Calculated properties

yttrium pyrogermanate in C2/m, no. 12
functional: r2SCAN
remark: without LO-TO splitting
highest zone-center phonon frequency: 964 cm⁻¹

Ba2AsTaO6 in Fm-3m
functional: r2SCAN
remark: without LO-TO splitting
highest zone-center phonon frequency: 775 cm⁻¹